an unsupported 8-cation-layer (001) slab cleaved from ferroelectric o-ZrO₂ (Pca21) (polar axis c, with 1 × (F⁻ added on the positive face and O replaced by F on the negative face) per 27 Å² cell) was studied in LDA on r2SCAN+rVV10 geometries (remark: not checked against measurements; rough, as the bare film leaves this phase), where its energy change relative to the clean slab per surface charge pair added, with HF uptake and H₂O release (negative if favourable) equals -1.801 eV.
Within r2SCAN on r2SCAN+rVV10 geometries, a free-standing (100) film of 6 cation layers cut from polar orthorhombic (Pca21) Hf0.5Zr0.5O2 (polar axis c, Hf and Zr in alternate planes, with 1 HF taken up on each face per 26 Å² cell) (remark: not checked against measurements; the bare film is only metastable) is found to have a ΔE per adsorbed HF with respect to the clean film (negative when adsorption is favored) of -2.410 eV.
a slab model of the antipolar orthorhombic Pbca HfO₂ (100) surface (free-standing, 6 cation layers) (indexed on a 10.0 × 5.2 × 5.0 Å cell, with 1 H2O taken up on each face per 26 Å² cell) was studied in r2SCAN on r2SCAN+rVV10 geometries (remark: the same calculation in r2SCAN+rVV10 missed its lab check; the bare film is only metastable), where its ΔE per adsorbed H₂O with respect to the clean film (negative when adsorption is favored) equals -1.989 eV.